Simulation summary

InGaZnO₄ in the amorphous state, O atom (bonded to 2 In and 2 Zn at 1.98 to 2.23 Å), defect-free, quenched sample 6 / HSE06 on r2SCAN geometries (remark: such values missed their lab check; a learned potential made the glass) / C_Q (e²qQ/h) of ¹⁷O -1.95 MHz